With DFT-r2SCAN, we obtain for the (20-3) face of monoclinic nickel niobium oxide (Ni2Nb8O15) in C2/c (remark: may be polar) a specific surface energy of 1.15 J/m^2. Calculations on the (001) surface of CaPtGe2 in Immm with DFT-r2SCAN yield a specific surface energy of 0.92 J/m^2.